When a sheet of PdPtBr2Cl2 is calculated with DFT-PBEsol (remark: doubtful: the cell and its end members may not have kept one structure), the ΔE_mix vs. isostructural 2D PdPtCl4 and 2D PdPtBr4 is 0.827 meV/atom.

When a two-dimensional structure of PtPdBrCl3 is calculated with DFT-HSE06 (remark: doubtful: it includes the strain energy of another functional's geometry), the ΔE_mix vs. isostructural 2D PdPtCl4 and 2D PdPtBr4 is -2.122 meV/atom.